Calculated properties

Q: What does PBEsol on rescaled r2SCAN geometries give for cleavage through a sheet of Y on Ru sites in the (0001) plane of Ru in P63/mmc (3.95 Y per nm² or 1 per 4 primitive cells of the plane, neutral cell, cut between atomic planes 2.13 Å apart) (remark: the same calculation in r2SCAN missed its lab check)?
A: The segregation energy per Y atom from the bulk to the relaxed fracture surface (negative for an embrittler) is -2.85 eV and the relative change in relaxed work of separation with respect to the pure crystal is -29.7 %.